First-principles data

* (10-10)-oriented AlN with one Al–OH bond per surface Al and one N–H bond per surface N, etch step *Al + *OH + HCl(g) + H2O(g) → *Al-Cl + H2O(g) + H2O(g) (HCl turning OH into H2O, with H2O as the proton's relay), 0.93 nm² slab model: r2SCAN+rVV10 (remark: the surface is metastable, as it has a lower form) zero-point correction to the co-adsorption energy of both molecules before reaction 0.16 eV, zero-point correction to the reaction energy (from the separated reactants to the separated products) 0.05 eV
* Ge(110), with one H on each top Ge atom, etch step (*Ge)(*GeH)GeF2 + HF(g) + H2O(g) → (*GeH)GeF3 + *GeH + H2O(g) (HF breaking the Ge-Ge back bond, with H2O as the proton's relay; once the site has reacted with 1 HF), 1.36 nm² cell: r2SCAN+rVV10 zero-point correction to the co-adsorption energy of both molecules before reaction 0.17 eV